1. ordered MoS1.5Se0.5, sheet: PBE0@PBE (remark: doubtful) EA 3.13 eV
2. Bi3AsSeSTe4, sheet: PBE+D3 (remark: doubtful) EA 4.44 eV
3. ScGe2SbS5, sheet, +1% in-plane biaxial strain: TPSS (remark: doubtful) EA 5.67 eV
4. Bi5SbS9, sheet, +1% biaxial strain in its plane: DFT-PBEsol EA 5.41 eV
5. WTe2 (tungsten(IV) telluride), sheet: DFT-PBE EA 3.70 eV
6. ordered W0.5Mo0.5S2, sheet: DFT-PBE EA 4.14 eV
7. W4S3O5, sheet: DFT-PBEsol (remark: doubtful) EA 3.81 eV
8. ordered GaTe0.5Se0.25S0.25, sheet, uniaxial ε = -2% along the shortest lattice translation: DFT-PBE (remark: doubtful) EA 3.83 eV
9. WO2 (tungsten(IV) oxide), sheet: DFT-PBE EA 4.97 eV
10. SnMgO2, sheet, uniaxial ε = -1.5% along the shortest lattice translation: DFT-PBE (remark: doubtful) EA 1.24 eV
11. BiCl3 (bismuth(III) chloride), sheet, using the YCl3 cell parameters: DFT-HSE06 EA 4.05 eV
12. Sc2In2SeTe5, sheet: DFT-HSE06 (remark: doubtful: the step to a band edge, which was taken from another method's bands, may not hold here) EA 5.10 eV
13. AsSbSTe2, sheet, +1.5% biaxial strain in its plane: LAK (remark: doubtful) EA 5.25 eV
14. InSe (indium(II) selenide), sheet, uniaxial ε = +4% along the shortest lattice translation: DFT-HSE06 EA 3.61 eV
15. GeSb2Se2Te2, sheet, uniaxial ε = +1.5% along the shortest lattice translation: r2SCAN+SOC (remark: doubtful) EA 5.85 eV
16. ordered Cd0.5Mg0.5Cl2, sheet, +1.6% in-plane biaxial strain: RPBE EA 3.93 eV
17. ordered WS1.5Se0.5, sheet, +1% in-plane biaxial strain: MS2 (remark: doubtful) EA 4.28 eV
18. ordered AlTe0.25Se0.5S0.25, sheet: DFT (LDA) (remark: doubtful) EA 4.21 eV
19. ordered Sn0.5Si0.5SSe, sheet, +1.2% in-plane biaxial strain: SCAN (remark: doubtful) EA 5.59 eV
20. ordered Hf0.5Zr0.5Si0.5Ge0.5Te4, sheet, uniaxial ε = +1% along the shortest lattice translation: revPBE EA 3.91 eV
21. Ge2NCl, sheet: HSE06@PBE EA 3.81 eV
22. ordered In0.5Ga0.5S, sheet, -1.5% in-plane uniaxial strain perpendicular to the shortest lattice vector: MS2 (remark: doubtful) EA 3.89 eV
23. TlI (thallous iodide), sheet, +3% in-plane biaxial strain: PBE0@PBE EA 2.02 eV
24. CdGeCl6, sheet, using the CdSiCl6 cell parameters: DFT (LDA) EA 5.50 eV